Simulation summary

Task: estimate the r²SCAN + T-matrix and Boltzmann transport result for a substitutional chlorine dopant (ClC) in diamond (C) (charge +2, 1 unpaired electron, no free-carrier scattering, 1e20 defects/cm³) (remark: this method missed its lab check on dopants that give free carriers; leaves out scattering by the defect's spin or reorientation).
Answer: reduction of the lattice thermal conductivity at 300 K 77 % and added thermal resistivity at 300 K 1.4 m K/kW

Task: estimate the HSE06 (partly with r²SCAN force constants) + T-matrix and Boltzmann transport result for zirconium on the carbon site (ZrC) in 4H-SiC (4H polytype, quasi-cubic (k) C site, charge +2, Zr relaxed off the site, no free-carrier scattering, 1e20 defects/cm³, averaged over directions) (remark: the same calculation in r2SCAN missed its lab check on dopants that give free carriers; the defect's scattering is probably a little low; from a small supercell, whose images affect the defect strongly).
Answer: reduction of the lattice thermal conductivity at 300 K 75 % and added thermal resistivity at 300 K 6.4 m K/kW